compound  symmetry  system  theory  result
InB3N3As  Pmm2, #25  -  PBE+D3(BJ)  electron band mass 0.54 m0
MgZnTe2  R3m, #160  -1.5% [11-20] uniaxial strain  HSE06@PBE  computed VBM–CBM gap 2.14 eV
zinc blende SnGe  -  under 3 GPa  GFN1-xTB (tight binding)  average volume per atom 27.1 Å^3/atom
Ga5P2AsSb2  Cm, #8  -3% [001] uniaxial strain  GGA-PBEsol  lattice constant a 13.44 Å; lattice parameter b 4.095 Å; c-axis length 9.643 Å; ρ_calc 5.201 g cm⁻³; mean nearest-neighbor separation 2.413 Å; shortest bond length from Ga to its first coordination sphere 2.334 Å